Calculated properties

[r2SCAN-D4/SMD//B3LYP-D4] Si–N bond scission by NH₄⁺/HF₂⁻ in water for the Si(NHSiH₃)₂(NH₂)-NH₂ cluster model of silicon nitride, 3 further explicit waters, etchant at 1 mol/L, its parts already together, associative path (remark: this method missed its lab check; ωB97M-V's Si-N barriers are far below those from measured etch rates): Gibbs energy barrier at 25 °C (largest rise from the reactants or any minimum reached first, even off the path) = 29.3 kJ/mol, log10 of the Eyring rate per bond in s⁻¹ (25 °C, 1 mol/L of preassociated etchant) = 7.7
[ωB97M-V/C-PCM//B3LYP-D4] the aqueous cleavage of the Al-P bond of Al(OH)2(H2O)-PH2 (a cluster model of AlP) by HF, 3 further explicit waters, etchant at 1 mol/L, an alternative to the lowest path found, direct path with no adduct (remark: this method missed its lab check; the metal has fewer neighbors than in many solids, so may react far more easily than its film; the metal may hold too few waters; ωB97M-V's barriers on metals are below measured ones): Gibbs energy barrier at 25 °C (largest rise from the reactants or any minimum reached first) = 41.4 kJ/mol
[DLPNO-CCSD(T)/CBS//B3LYP-D4 plus ωB97M-V/SMD solvation] aqueous cleavage of the Si-Si bond of SiH₃-SiH₃ (a cluster model of silicon) by water, 1 further explicit water, in pure water, direct path with no adduct (remark: this method missed its lab check): Gibbs energy barrier at 25 °C (largest rise from the reactants or any minimum reached first) = 167.2 kJ/mol, log10 of the Eyring rate per bond in s⁻¹ (25 °C, in pure water) = -16.5
[ωB97M-V/SMD//B3LYP-D4] aqueous oxidation of the Si-H bond of Si(OH)-H on an edge of a ten-atom cage cut from silicon and capped with H, as on a (100) face (a cluster model of silicon) by ClO⁻, 3 further explicit waters, etchant at 1 mol/L, multistep oxidation (remark: this method missed its lab check; only the oxidant's O transfer was searched, and its Cl transfer may be much faster): Gibbs energy barrier at 25 °C (largest rise from the reactants or any minimum reached first) = 65.4 kJ/mol, log10 of the Eyring rate per bond in s⁻¹ (25 °C, 1 mol/L of etchant) = 1.3, log10 of the second-order Eyring rate constant per bond in L mol⁻¹ s⁻¹ (25 °C, dilute limit) = 1.3
[PBE0-D3(BJ)/SMD//B3LYP-D4] Si–O bond cleavage in Si(OH)F₂-OSiH₃ (a cluster model of SiO₂) by H₃PO₄ in aqueous solution, 6 further explicit waters, etchant at 1 mol/L, associative path (remark: this method missed its lab check): Gibbs energy barrier at 25 °C (largest rise from the reactants or any minimum reached first) = 52.0 kJ/mol, log10 of the Eyring rate per bond in s⁻¹ (25 °C, 1 mol/L of etchant) = 3.7
[PBE0-D3(BJ)/SMD//B3LYP-D4] wet-etch step in which aqueous F⁻ together with NH₄⁺ breaks the Si-O bond of Si(OH)F₂-OSi(OH)₃ (cluster model for SiO₂), 3 further explicit waters, etchant at 1 mol/L, its parts already together, associative path (remark: this method missed its lab check): Gibbs energy barrier at 25 °C (largest rise from the reactants or any minimum reached first) = 65.8 kJ/mol, log10 of the Eyring rate per bond in s⁻¹ (25 °C, 1 mol/L of preassociated etchant) = 1.3
[ωB97M-V/SMD//B3LYP-D4] the aqueous cleavage of the Hf-O bond of Hf(OH)3-OZr(OH)3 (a cluster model of doped or mixed HfO2) by water, 3 further explicit waters, in pure water, hydrolysis (remark: this method missed its lab check; the metal has fewer neighbors than in many solids, so may react far more easily than its film; the metal may hold too few waters; ωB97M-V's barriers on metals are below measured ones; forms with a further bridge, which can be much lower, were left out): Gibbs energy barrier at 25 °C (largest rise from the reactants or any minimum reached first) = 54.8 kJ/mol, log10 of the Eyring rate per bond in s⁻¹ (25 °C, in pure water) = 3.2
[LC-ωPBE-D3(BJ)/SMD//B3LYP-D4] the aqueous cleavage of the Si-C bond of Si(OH)2F-CH3 (a cluster model of a low-k organosilicate) by HF with H3O⁺, 3 further explicit waters, etchant at 1 mol/L, its parts already together, associative path (remark: this method missed its lab check): Gibbs energy barrier at 25 °C (largest rise from the reactants or any minimum reached first) = 154.4 kJ/mol, log10 of the Eyring rate per bond in s⁻¹ (25 °C, 1 mol/L of preassociated etchant) = -14.2
[ωB97M-V/SMD//B3LYP-D4] reaction of the SiO₂ model cluster Si(OSiH₃)(OH)F-OSiH₃ with HF₂⁻ and NH₄⁺ in water that breaks the Si–O bond, 3 further explicit waters, etchant at 1 mol/L, its parts already together, associative path (remark: this method missed its lab check): Gibbs energy barrier at 25 °C (largest rise from the reactants or any minimum reached first) = 40.9 kJ/mol, log10 of the Eyring rate per bond in s⁻¹ (25 °C, 1 mol/L of preassociated etchant) = 5.6
[ωB97M-V/SMD//B3LYP-D4] aqueous-phase scission of the silicon–germanium bond in Si(OH)F₂-GeH₃ (a molecular model for SiGe) by the HF₂⁻ ion, 3 further explicit waters, etchant at 1 mol/L, associative path (remark: this method missed its lab check; ωB97M-V's barriers for Ge and SiGe are far above those from measured etch rates): Gibbs energy barrier at 25 °C (largest rise from the reactants or any minimum reached first) = 42.8 kJ/mol, log10 of the Eyring rate per bond in s⁻¹ (25 °C, 1 mol/L of etchant) = 5.3
[LC-ωPBE-D3(BJ)/SMD//B3LYP-D4] aqueous cleavage of the Ge-Si bond of GeH2-Si on an edge of a ten-atom cage cut from silicon and capped with H, as on a (100) face, with Si elsewhere (a cluster model of SiGe) by OH⁻, 3 further explicit waters, etchant at 1 mol/L, direct path with no adduct (remark: this method missed its lab check; ωB97M-V's barriers for Ge and SiGe are far above those from measured etch rates): Gibbs energy barrier at 25 °C (largest rise from the reactants or any minimum reached first) = 131.5 kJ/mol, log10 of the Eyring rate per bond in s⁻¹ (25 °C, 1 mol/L of etchant) = -10.2
[r2SCAN-D4/SMD//B3LYP-D4] Zn–Se bond cleavage in Zn(OH)(H₂O)₂-SeH (a cluster model of ZnSe) by HBr in aqueous solution, 3 further explicit waters, etchant at 1 mol/L, its parts already together, a path on which the metal first binds the new group (remark: this method missed its lab check; the metal has fewer neighbors than in many solids, so may react far more easily than its film; the metal may hold too few waters; ωB97M-V's barriers on metals are below measured ones): Gibbs energy barrier at 25 °C (largest rise from the reactants or any minimum reached first) = 52.9 kJ/mol, log10 of the Eyring rate per bond in s⁻¹ (25 °C, 1 mol/L of preassociated etchant) = 3.5
[ωB97M-V/C-PCM//B3LYP-D4] aqueous-phase scission of the indium–phosphorus bond in In(OH)₂(H₂O)-PH₂ (a molecular model for InP) by the OH⁻ ion, 1 further explicit water, etchant at 1 mol/L, hydrolysis (remark: this method missed its lab check; the metal has fewer neighbors than in many solids, so may react far more easily than its film; the metal may hold too few waters; with so few waters the barrier may be far off; ωB97M-V's barriers on metals are below measured ones): Gibbs energy barrier at 25 °C (largest rise from the reactants or any minimum reached first) = 112.1 kJ/mol, log10 of the Eyring rate per bond in s⁻¹ (25 °C, 1 mol/L of etchant) = -6.8
[PBE0-D3(BJ)/SMD//B3LYP-D4] the aqueous cleavage of the Si-O bond of Si(NH2)3-OSiH3 (a cluster model of silicon oxynitride) by H2PO4⁻, 3 further explicit waters, etchant at 1 mol/L, an alternative to the lowest path found, associative path (remark: this method missed its lab check): Gibbs energy barrier at 25 °C (largest rise from the reactants or any minimum reached first) = 93.7 kJ/mol
[LC-ωPBE-D3(BJ)/SMD//B3LYP-D4] Si-H bond of SiF₃-H broken by aqueous OH⁻ in the presence of N(CH₃)₄⁺, 3 further explicit waters, etchant at 1 mol/L, its parts already together, associative path (remark: this method missed its lab check; another path, with a much lower barrier, may be taken instead): Gibbs energy barrier at 25 °C (largest rise from the reactants or any minimum reached first) = 98.8 kJ/mol, log10 of the Eyring rate per bond in s⁻¹ (25 °C, 1 mol/L of preassociated etchant) = -4.5
[PBE0-D3(BJ)/SMD//B3LYP-D4] the aqueous cleavage of the Si-O bond of Si(CH3)2-O in the ring Si(CH3)2O(SiH2O) (a cluster model of a low-k organosilicate) by HF, 3 further explicit waters, etchant at 1 mol/L, associative path (remark: this method missed its lab check; a structure keeps a stray imaginary mode): Gibbs energy barrier at 25 °C (largest rise from the reactants or any minimum reached first) = 38.2 kJ/mol, log10 of the Eyring rate per bond in s⁻¹ (25 °C, 1 mol/L of etchant) = 6.1
[PBE0-D3(BJ)/SMD//B3LYP-D4] Si–O bond cleavage in Si(OH)₂F-OSiH₃ (a cluster model of SiO₂) by HF in aqueous solution, 4 further explicit waters, etchant at 1 mol/L, associative path (remark: this method missed its lab check): Gibbs energy barrier at 25 °C (largest rise from the reactants or any minimum reached first) = 41.3 kJ/mol, log10 of the Eyring rate per bond in s⁻¹ (25 °C, 1 mol/L of etchant) = 5.6
[LC-ωPBE-D3(BJ)/SMD//B3LYP-D4] Sn(OH)₃–OIn(OH)₂(H₂O) cluster model of an oxide of In, Ga, Zn or Sn (cf. IGZO, ITO) with its Sn–O bond cleaved by OH⁻ in aqueous solution, 3 further explicit waters, etchant at 1 mol/L, hydrolysis (remark: this method missed its lab check; the metal has fewer neighbors than in many solids, so may react far more easily than its film; the metal may hold too few waters; ωB97M-V's barriers on metals are below measured ones; forms with a further bridge, which can be much lower, were left out): Gibbs energy barrier at 25 °C (largest rise from the reactants or any minimum reached first) = 48.3 kJ/mol, log10 of the Eyring rate per bond in s⁻¹ (25 °C, 1 mol/L of etchant) = 4.3
[ωB97M-V/SMD//B3LYP-D4] Si-Si oxidation in the Si(SiH₃)(OH)₂-SiH₃ silicon cluster model by HOCl(aq), 3 further explicit waters, etchant at 1 mol/L, an alternative to the lowest path found, multistep oxidation (remark: this method missed its lab check; only the oxidant's O transfer was searched, and its Cl transfer may be much faster): Gibbs energy barrier at 25 °C (largest rise from the reactants or any minimum reached first) = 86.8 kJ/mol
[LC-ωPBE-D3(BJ)/SMD//B3LYP-D4] Ga–O bond cleavage in GaCl₂(H₂O)-OGa(OH)₂(H₂O) (a cluster model of Ga₂O₃) by H₃PO₄ in aqueous solution, 3 further explicit waters, etchant at 1 mol/L, a path on which the metal first binds the new group (remark: this method missed its lab check; a structure keeps a stray imaginary mode; the metal has fewer neighbors than in many solids, so may react far more easily than its film; the metal may hold too few waters; ωB97M-V's barriers on metals are below measured ones; forms with a further bridge, which can be much lower, were left out): Gibbs energy barrier at 25 °C (largest rise from the reactants or any minimum reached first) = 37.9 kJ/mol, log10 of the Eyring rate per bond in s⁻¹ (25 °C, 1 mol/L of etchant) = 6.2
[ωB97M-V/C-PCM//B3LYP-D4] aqueous-phase Si-H bond rupture in the silicon model Si(SiH₃)₂F-H by H₃O⁺-driven acid hydrolysis, 3 further explicit waters, etchant at 1 mol/L, associative path (remark: this method missed its lab check; probably too high, as the hydronium must stay beside the bond): Gibbs energy barrier at 25 °C (largest rise from the reactants or any minimum reached first) = 117.4 kJ/mol, log10 of the Eyring rate per bond in s⁻¹ (25 °C, 1 mol/L of etchant) = -7.8
[LC-ωPBE-D3(BJ)/SMD//B3LYP-D4] the aqueous cleavage of the Si-O bond of Si(OH)3-OB(OH)2 (a cluster model of borosilicate glass) by OH⁻ with N(CH3)4⁺, 3 further explicit waters, etchant at 1 mol/L, its parts already together, associative path (remark: this method missed its lab check): Gibbs energy barrier at 25 °C (largest rise from the reactants or any minimum reached first) = 57.2 kJ/mol, log10 of the Eyring rate per bond in s⁻¹ (25 °C, 1 mol/L of preassociated etchant) = 2.8
[LC-ωPBE-D3(BJ)/SMD//B3LYP-D4] the aqueous cleavage of the Si-N bond of Si(CH3)(NH2)2-NHSiH3 (a cluster model of SiCN) by F⁻ with NH4⁺, 3 further explicit waters, etchant at 1 mol/L, its parts already together, associative path (remark: this method missed its lab check; probably overstates the barrier, as another protonated group would leave first; ωB97M-V's Si-N barriers are far below those from measured etch rates): Gibbs energy barrier at 25 °C (largest rise from the reactants or any minimum reached first) = 62.9 kJ/mol, log10 of the Eyring rate per bond in s⁻¹ (25 °C, 1 mol/L of preassociated etchant) = 1.8
[r2SCAN-D4/SMD//B3LYP-D4] aqueous-phase scission of the silicon–oxygen bond in SiF₃-OSiH₃ (a molecular model for SiO₂) by the HF₂⁻ ion, 2 further explicit waters, etchant at 1 mol/L, an alternative to the lowest path found, associative path (remark: this method missed its lab check; rough, as a constrained structure stands in for a saddle): Gibbs energy barrier at 25 °C (largest rise from the reactants or any minimum reached first) = 27.4 kJ/mol
[ωB97M-V/SMD//B3LYP-D4] aqueous-phase Si–O bond breaking by HF in the Si(OH)₃-OC₂H₅ cluster modelling deposited SiO₂, 3 further explicit waters, etchant at 1 mol/L, associative path (remark: this method missed its lab check): Gibbs energy barrier at 25 °C (largest rise from the reactants or any minimum reached first) = 65.4 kJ/mol, log10 of the Eyring rate per bond in s⁻¹ (25 °C, 1 mol/L of etchant) = 1.3, log10 of the second-order Eyring rate constant per bond in L mol⁻¹ s⁻¹ (25 °C, dilute limit) = 1.3
[ωB97M-V/C-PCM//B3LYP-D4] the aqueous cleavage of the Ta-N bond of TaO(OH)2-NHTaO(OH)2 (a cluster model of the oxidised surface of a nitride of Ta) by H2O2 (keeping its O-O bond), 3 further explicit waters, etchant at 1 mol/L, a path on which the metal first binds the new group (remark: this method missed its lab check; the metal has fewer neighbors than in many solids, so may react far more easily than its film; the metal may hold too few waters; ωB97M-V's barriers on metals are below measured ones; forms with a further bridge, which can be much lower, were left out): Gibbs energy barrier at 25 °C (largest rise from the reactants or any minimum reached first) = 44.1 kJ/mol, log10 of the Eyring rate per bond in s⁻¹ (25 °C, 1 mol/L of etchant) = 5.1
[PBE0-D3(BJ)/SMD//B3LYP-D4] wet-chemical oxidation of the Ge-Si bond in SiGe (GeH₂(OH)-SiH₃ cluster) by F⁻-containing aqueous H₂O₂, 3 further explicit waters, etchant at 1 mol/L, its parts already together, an alternative to the lowest path found, multistep oxidation (remark: this method missed its lab check; rough, as a constrained structure stands in for a saddle; ωB97M-V's barriers for Ge and SiGe are far above those from measured etch rates): Gibbs energy barrier at 25 °C (largest rise from the reactants or any minimum reached first) = 84.6 kJ/mol
[PBE0-D3(BJ)/SMD//B3LYP-D4] aqueous cleavage of the In-O bond of In(OH)2(H2O)-OGa(OH)2(H2O) (a cluster model of an oxide of In, Ga, Zn or Sn, such as IGZO or ITO) by F⁻, 3 further explicit waters, etchant at 1 mol/L, a path on which the metal first binds the new group (remark: this method missed its lab check; the metal has fewer neighbors than in many solids, so may react far more easily than its film; the metal may hold too few waters; ωB97M-V's barriers on metals are below measured ones; forms with a further bridge, which can be much lower, were left out): Gibbs energy barrier at 25 °C (largest rise from the reactants or any minimum reached first) = 26.7 kJ/mol, log10 of the Eyring rate per bond in s⁻¹ (25 °C, 1 mol/L of etchant) = 8.1
[LC-ωPBE-D3(BJ)/SMD//B3LYP-D4] aqueous cleavage of the Ge-O bond of Ge(GeH3)(OH)2-OGeH3 (a cluster model of germanium's native oxide) by H2O2 (keeping its O-O bond), 3 further explicit waters, etchant at 1 mol/L, associative path (remark: this method missed its lab check): Gibbs energy barrier at 25 °C (largest rise from the reactants or any minimum reached first) = 86.9 kJ/mol, log10 of the Eyring rate per bond in s⁻¹ (25 °C, 1 mol/L of etchant) = -2.4
[ωB97M-V/C-PCM//B3LYP-D4] the aqueous cleavage of the Si-C bond of SiF3-CH=CH2 (a cluster model of a low-k film, as made or after a plasma) by water, 3 further explicit waters, in pure water, an alternative to the lowest path found, associative path (remark: this method missed its lab check): Gibbs energy barrier at 25 °C (largest rise from the reactants or any minimum reached first) = 130.3 kJ/mol
[ωB97M-V/C-PCM//B3LYP-D4] aqueous cleavage of the Si-O bond of Si(OH)-O at a corner of the cube Si8O12, whose other corners bear H (a cluster model of SiO2) by acid hydrolysis with H3O⁺, 3 further explicit waters, etchant at 1 mol/L, associative path (remark: this method missed its lab check; probably too high, as the hydronium must stay beside the bond): Gibbs energy barrier at 25 °C (largest rise from the reactants or any minimum reached first) = 98.3 kJ/mol, log10 of the Eyring rate per bond in s⁻¹ (25 °C, 1 mol/L of etchant) = -4.4
[DLPNO-CCSD(T)/CBS//B3LYP-D4 plus ωB97M-V/SMD solvation] Si–Si hydrolysis of SiH₂(OH)-SiH₃ (silicon cluster model, aqueous, NH₃-assisted), 3 further explicit waters, etchant at 1 mol/L, associative path (remark: this method missed its lab check): Gibbs energy barrier at 25 °C (largest rise from the reactants or any minimum reached first) = 63.8 kJ/mol, log10 of the Eyring rate per bond in s⁻¹ (25 °C, 1 mol/L of etchant) = 1.6